[G0W0@ωB97X-D3(BJ)//ωB97X-D3(BJ)] gaseous ZnMePh, name: methyl(phenyl)zinc (remark: not checked against measurements): BE of occupied level 14 (levels counted from the highest, degeneracies grouped) = 17.1 eV, BE of occupied level 15 (levels counted from the highest, degeneracies grouped) = 19.2 eV, BE of occupied level 16 (levels counted from the highest, degeneracies grouped) = 21.7 eV, BE of occupied level 17 (levels counted from the highest, degeneracies grouped) = 23.2 eV, BE of occupied level 18 (levels counted from the highest, degeneracies grouped) = 26.0 eV
[G0W0@ωB97X-D3(BJ)//ωB97X-D3(BJ)] gaseous AlMe2(NMe2), name: (dimethylamido)dimethylaluminium (remark: not checked against measurements): BE of occupied level 14 (levels counted from the highest, degeneracies grouped) = 27.2 eV
[G0W0@ωB97X-D3(BJ)//ωB97X-D3(BJ)] gaseous Ga(hfac), name: (hexafluoroacetylacetonato)gallium (remark: not checked against measurements): BE of occupied level 14 (levels counted from the highest, degeneracies grouped) = 17.3 eV, BE of occupied level 15 (levels counted from the highest, degeneracies grouped) = 18.7 eV, BE of occupied level 16 (levels counted from the highest, degeneracies grouped) = 18.8 eV, BE of occupied level 17 (levels counted from the highest, degeneracies grouped) = 20.6 eV, BE of occupied level 18 (levels counted from the highest, degeneracies grouped) = 21.3 eV, BE of occupied level 19 (levels counted from the highest, degeneracies grouped) = 22.3 eV
[G0W0@ωB97X-D3(BJ)//ωB97X-D3(BJ)] gaseous SbCl2(NEt2), name: dichloro(diethylamido)antimony (remark: not checked against measurements): BE of occupied level 14 (levels counted from the highest, degeneracies grouped) = 16.2 eV, BE of occupied level 15 (levels counted from the highest, degeneracies grouped) = 16.4 eV, BE of occupied level 16 (levels counted from the highest, degeneracies grouped) = 18.1 eV, BE of occupied level 17 (levels counted from the highest, degeneracies grouped) = 19.5 eV, BE of occupied level 18 (levels counted from the highest, degeneracies grouped) = 21.2 eV, BE of occupied level 19 (levels counted from the highest, degeneracies grouped) = 23.3 eV
[G0W0@ωB97X-D3(BJ)//ωB97X-D3(BJ)] gaseous InMe3(NHMe2), name: (dimethylamine)trimethylindium (remark: not checked against measurements): BE of occupied level 14 (levels counted from the highest, degeneracies grouped) = 23.8 eV, BE of occupied level 15 (levels counted from the highest, degeneracies grouped) = 29.3 eV
[G0W0@ωB97X-D3(BJ)//ωB97X-D3(BJ)] gaseous GaBr3(PMe3), name: tribromo(trimethylphosphine)gallium (remark: not checked against measurements): BE of occupied level 14 (levels counted from the highest, degeneracies grouped) = 23.5 eV, BE of occupied level 15 (levels counted from the highest, degeneracies grouped) = 23.7 eV, BE of occupied level 16 (levels counted from the highest, degeneracies grouped) = 25.9 eV, BE of occupied level 17 (levels counted from the highest, degeneracies grouped) = 26.4 eV, BE of occupied level 18 (levels counted from the highest, degeneracies grouped) = 26.4 eV, BE of occupied level 19 (levels counted from the highest, degeneracies grouped) = 26.5 eV
[G0W0@ωB97X-D3(BJ)//ωB97X-D3(BJ)] gaseous TeH(OSiMe3), name: hydrido(trimethylsiloxo)tellurium (remark: not checked against measurements): BE of occupied level 14 (levels counted from the highest, degeneracies grouped) = 23.0 eV, BE of occupied level 15 (levels counted from the highest, degeneracies grouped) = 29.8 eV
[G0W0@ωB97X-D3(BJ)//ωB97X-D3(BJ)] gaseous PCl2(OSiMe3), name: dichloro(trimethylsiloxy)phosphine (remark: not checked against measurements): BE of occupied level 14 (levels counted from the highest, degeneracies grouped) = 20.2 eV, BE of occupied level 15 (levels counted from the highest, degeneracies grouped) = 22.4 eV, BE of occupied level 16 (levels counted from the highest, degeneracies grouped) = 23.4 eV, BE of occupied level 17 (levels counted from the highest, degeneracies grouped) = 24.8 eV, BE of occupied level 18 (levels counted from the highest, degeneracies grouped) = 26.0 eV, BE of occupied level 19 (levels counted from the highest, degeneracies grouped) = 32.0 eV
[G0W0@ωB97X-D3(BJ)//ωB97X-D3(BJ)] gaseous AlMe2(NHtBu), name: (tert-butylamido)dimethylaluminium (remark: not checked against measurements): BE of occupied level 14 (levels counted from the highest, degeneracies grouped) = 22.3 eV, BE of occupied level 15 (levels counted from the highest, degeneracies grouped) = 23.9 eV, BE of occupied level 16 (levels counted from the highest, degeneracies grouped) = 27.1 eV
[G0W0@ωB97X-D3(BJ)//ωB97X-D3(BJ)] gaseous AlH2(NHtBu), name: (tert-butylamido)dihydridoaluminium (remark: not checked against measurements): BE of occupied level 14 (levels counted from the highest, degeneracies grouped) = 22.4 eV, BE of occupied level 15 (levels counted from the highest, degeneracies grouped) = 24.1 eV, BE of occupied level 16 (levels counted from the highest, degeneracies grouped) = 27.3 eV
[G0W0@ωB97X-D3(BJ)//ωB97X-D3(BJ)] gaseous Sb(NHMe)3, name: tris(methylamido)antimony (remark: not checked against measurements): BE of occupied level 14 (levels counted from the highest, degeneracies grouped) = 17.8 eV, BE of occupied level 15 (levels counted from the highest, degeneracies grouped) = 21.2 eV, BE of occupied level 16 (levels counted from the highest, degeneracies grouped) = 21.7 eV, BE of occupied level 17 (levels counted from the highest, degeneracies grouped) = 26.4 eV, BE of occupied level 18 (levels counted from the highest, degeneracies grouped) = 27.1 eV
[G0W0@ωB97X-D3(BJ)//ωB97X-D3(BJ)] gaseous GaMe2(OtBu), name: (tert-butoxo)dimethylgallium (remark: not checked against measurements): BE of occupied level 14 (levels counted from the highest, degeneracies grouped) = 22.2 eV, BE of occupied level 15 (levels counted from the highest, degeneracies grouped) = 22.3 eV, BE of occupied level 16 (levels counted from the highest, degeneracies grouped) = 24.4 eV, BE of occupied level 17 (levels counted from the highest, degeneracies grouped) = 25.7 eV, BE of occupied level 18 (levels counted from the highest, degeneracies grouped) = 25.7 eV, BE of occupied level 19 (levels counted from the highest, degeneracies grouped) = 29.8 eV